* NiBeF6 [P1]: r2SCAN+rVV10 calculated density 3.72 g/cm3, atomisation energy per atom 4.09 eV/atom
* SiO2 of ATO topology with 6 –CH2– bridging units: r2SCAN-D4 calculated density 1.89 g/cm3
* InY2 [P6_3/mmc]: GGA-PBE calculated density 5.68 g/cm3, energy relative to competing phases -3 meV/atom, atomisation energy per atom 3.96 eV/atom, Fermi-level density of states 1.32 per eV per atom
* GaRbO2 [I-42d]: r²SCAN calculated density 4.79 g/cm3, energy relative to competing phases -82 meV/atom, atomisation energy per atom 4.33 eV/atom
* RuRa2H6 [Fm-3m]: r2SCAN+rVV10 calculated density 6.73 g/cm3, energy relative to competing phases -228 meV/atom, atomisation energy per atom 3.28 eV/atom
* BiIrLu [F-43m]: r2SCAN+rVV10 calculated density 13.63 g/cm3, energy relative to competing phases 56 meV/atom, atomisation energy per atom 5.60 eV/atom, Fermi-level density of states 0.75 per eV per atom
* Au4Ca3 [Pmma]: GGA-PBE calculated density 8.61 g/cm3, atomisation energy per atom 3.32 eV/atom, Fermi-level density of states 0.42 per eV per atom
* L21 AlZrPd2: r²SCAN calculated density 8.30 g/cm3, energy relative to competing phases 27 meV/atom, atomisation energy per atom 5.20 eV/atom, Fermi-level density of states 0.64 per eV per atom